Computed values

We ran PBEsol on the yttrium manganese chromium oxide Y2MnCrO6 (P-6m2, No. 187) and found that its computed band gap is 0.0 eV.